Computed values

Q: What does transition-state theory on optB88-vdW//r²SCAN+rVV10 give for Mo(CO)6 adsorbed on a full inhibitor layer of 1,3-dimethylimidazol-2-ylidene (bound by IMe → C5H7N2* + ½ H2; 3.4 per nm²), less one molecule per cell, on bare TiN(100) slab (surface cell area 1.78 nm², p = 10 Pa) (remark: not checked against measurements; with estimated vibrations)?
A: The log10 of the equilibrium fractional coverage by the intact molecule at 250 °C, ignoring reactions is -4.2.

Task: estimate the r²SCAN+rVV10 result for NH3 adsorbed on a full inhibitor layer of aniline (bound by aniline → C6H6N* + ½ H2; 2.7 per nm²) on clean (110) facet of W (lateral cell area: 1.48 nm²) (remark: includes a rearrangement of the surface).
Answer: shortest nitrogen–tungsten distance, from the molecule to the surface 2.32 angstrom and q<sub>Bader</sub> of the adsorbed molecule 0.04 e

Q: What does optB88-vdW//r²SCAN+rVV10 give for the reaction [C9H15N2]* + HfCl4 → Cl* + [C9H15N2]HfCl3* at a full inhibitor layer of 1,3-diisopropylimidazol-2-ylidene (bound by IiPr → C9H15N2* + ½ H2; 1.9 per nm²) on clean (0001) facet of Ru (lateral cell area: 1.57 nm²) (remark: not checked against measurements)?
A: The ΔE‡ relative to the separated reactants is 1.63 eV, the surface reaction barrier starting from the adsorbed state is 2.24 eV and the energy of the adsorbed products relative to the separated reactants is 0.13 eV.

Task: estimate the rev-vdW-DF2//r²SCAN+rVV10 result for an inhibitor layer of (dimethylamino)trimethylsilane (bound by SiMe3(NMe2) + H* → SiC3H9* + C2H7N) on hydroxylated (-111) surface of monoclinic HfO<sub>2</sub> with terminal and bridging OH coverages of 2.3 and 2.3 nm⁻², respectively (lateral cell area: 1.31 nm²) (remark: r2SCAN+rVV10 missed its lab check on layers' densities and losses).
Answer: differential reaction energy per molecule between coverages of 0 and 0.8 nm⁻² -0.91 eV

Task: estimate the rev-vdW-DF2//r²SCAN+rVV10 result for the reaction Hf(NMe2)4 → C8H23HfN4* + H* (by C-H scission; Hf(NMe2)4 = tetrakis(dimethylamido)hafnium) at a full inhibitor layer of aniline (bound by aniline → C6H6N* + ½ H2; 3.9 per nm²) on bare Cu(100) (1.01 nm² cell) (remark: not checked against measurements).
Answer: ΔE‡ relative to the separated reactants 1.21 eV, surface reaction barrier starting from the adsorbed state 1.89 eV and energy of the adsorbed products relative to the separated reactants 0.40 eV

Q: What does r²SCAN+rVV10 give for the reaction O-H* + AlH3(NMe3) → O-AlH2(NMe3)* + H2 (AlH3(NMe3) = trihydrido(trimethylamine)aluminium) at a full inhibitor layer of (dimethylamino)trimethylsilane (bound by SiMe3(NMe2) + H* → SiC3H9* + C2H7N; 2.8 per nm²) on amorphous SiO<sub>2</sub> with 4.1 OH/nm² (lateral cell area: 1.45 nm²) (remark: one patch of a glass that a learned potential made; the slab has a lower form)?
A: The Bader net atomic charge of the reacting O at the saddle point is -1.55 e and the Bader net atomic charge of the reacting Al at the saddle point is 2.39 e.

Task: estimate the r²SCAN+rVV10 result for a full inhibitor layer of aniline (bound by aniline → C6H6N* + ½ H2) on 0.50 ML O/Mo(110) in the (2×1) phase (3-fold hollow sites) (inhibitor coverage 3.9 nm⁻² (molecules), 1.82 nm² cell) (remark: this method missed its lab check on layers' densities and losses).
Answer: average reaction energy per molecule -1.24 eV

Q: What does transition-state theory on optB88-vdW//r²SCAN+rVV10 give for the reaction Si-H* + Hf(MeCp)2Me(OMe) → Si-Hf(MeCp)2(OMe)* + CH4 (Hf(MeCp)2Me(OMe) = methoxo(methyl)bis(methylcyclopentadienyl)hafnium) on Si(110), with one H on each top Si atom (1.25 nm² cell, gas at 10 Pa) (remark: r2SCAN+rVV10 missed its lab check on sticking probabilities)?
A: The activation energy for reaction out of the adsorbed state from the Arrhenius equation at 250 °C is 1.51 eV, the base-10 logarithm of the unimolecular rate constant from the adsorbed state in s⁻¹ at 250 °C is -2.7, the log10 of the rate constant of the reverse reaction in s⁻¹ at 250 °C is -3.4 and the log10 of the reaction probability per surface collision at 250 °C is -14.0.

Task: estimate the r²SCAN+rVV10 result for the reaction Si-H* + Hf(NMe2)4 → Si-NMe2* + HfH(NMe2)3 (Hf(NMe2)4 = tetrakis(dimethylamido)hafnium) on β-Si<sub>3</sub>N<sub>4</sub>(0001) functionalized with Si-H (6.0 nm⁻²) and NH (6.0 nm⁻²) (lateral cell area: 1.50 nm²) (remark: not checked against measurements).
Answer: energy of the adsorbed products relative to the separated reactants -0.04 eV, energy of the separated products relative to the separated reactants 0.26 eV and energy required to desorb the gaseous product 0.30 eV

Task: estimate the transition-state theory on rev-vdW-DF2//r²SCAN+rVV10 result for the reaction [C2H3O2]* + MoCl5 → Cl* + [C2H3O2]MoCl4 at a full inhibitor layer of acetic acid (bound by AcOH + OH* → C2H3O2* + H2O; 3.4 per nm²) on a-WO<sub>3</sub> surface (4.1 OH nm⁻²) representing the native oxide of tungsten (surface cell area 1.46 nm², p = 10 Pa) (remark: not checked against measurements; from a constrained structure, not a true saddle; one patch of a glass that a learned potential made; with estimated vibrations).
Answer: base-10 logarithm of the unimolecular rate constant from the adsorbed state in s⁻¹ at 400 °C -1.2